At the r²SCAN level, YFrS₂ (P6₃/mmc) shows a ΔEf of -2.12 eV atom⁻¹.